First-principles data

Ni2GeSi [P4/nmm], +3% equibiaxial strain in (001), other strain components zero; r2SCAN; mean in-plane stress (negative in compression) 8.578 GPa
CrGaAl2 [I4/mmm]; PBEsol+SOC; magnetic moment per atom 0.0 μ_B/atom
BaIn4As2 [C2/m]; SG4; density of electronic states g(E) within roughly 0.2 eV on either side of the Fermi level 0.416 states/eV per atom
FrAg3S2 [P-3m1]; vdW-DF2 (remark: doubtful: it relaxed to a cell whose proportions differ from the given one's by over 8%); computed direct gap Eg,dir 2.249 eV